Simulation summary

r²SCAN gives intermetallic Na2ZnPbSn4 (P1) a crystal density of 5.68 g/cm3, an energy relative to competing phases of 25 meV atom⁻¹ and a cohesive energy (E_coh) of 2.58 eV atom⁻¹.
HSE06 gives BaPo (P6_3/mmc) a theoretical lowest direct bandgap of 2.57 eV.
r²SCAN predicts that Hg2ZnTe3 (Imm2) has a total magnetic moment per atom of 0.0 μ_B/atom.
r2SCANh predicts that BaTiOF4 (C2/c) has a heat of formation of -3.9 eV atom⁻¹.
r²SCAN gives intermetallic RbAu5 (P6/mmm) a ρ(300 K) of 14 μΩ·cm.
r²SCAN predicts that the (111) face of samarium nickel boride SmNiB4 (Cmmm) (spin polarization neglected) has a surface energy σ of 1.7 J/m2.
r²SCAN predicts that the thorium boride ThB4 (P4/mbm) has a crystal density of 8.42 g/cm3, an energy relative to competing phases of -137 meV atom⁻¹, a cohesive energy (E_coh) of 6.79 eV atom⁻¹ and a density of states at the Fermi energy of 0.21 per eV per atom. In experiments on it, the density is 8.45 g/cm³ (ThB4 type, theoretical, from lattice) and the cohesive energy is 6.38 eV per atom (tetragonal, atomization energy from thermochemical data at 298 K).
G₀W₀@r2SCAN, with spin-orbit coupling where it matters, at 300 K predicts that BeAl2O4 (Pnma) (start: r²SCAN, carriers: holes) has a hole DOS effective mass (G0W0) of 2.15 m_0.